At the r²SCAN+rVV10 level, the ligand transfer F* + BI3 → I* + BFI2, which hands I to a top Si atom (originally bonded to 3 O and 1 F) on alpha-cristobalite SiO2 (101) surface bearing 4.9 F per square nanometre (cell area 1.63 nm²) shows a length of the new I-Si bond in the product of 2.40 Å.